compound & system & method & remark & result \\
\hline
F at the coincidence interface of Rh(111) with Si-terminated 3C-SiC(111) & one solute atom per 0.75 nm², matched at 4:3 surface cells, rotated by 30°, SiC strained by 0.7% and 0.7% & RPBE & the same calculation in r2SCAN missed its lab check; an idealized interface, with no sites tried inside the SiC; the conductor would break within itself first & ΔW$_{sep}$ per solute atom (Rice-Wang), solute on the Rh fracture surface, negative for embrittlement -1.43 eV \\
Sc impurity at the Sigma 3 (111) symmetric tilt boundary about [1$\bar{1}$0] in bcc Mo & one solute per 0.69 nm² of boundary area & RPBE & only its sign in r2SCAN was checked against measurements & Rice-Wang change in work of separation per solute atom, solute at its most stable site on either fracture surface (negative if embrittling) -0.93 eV \\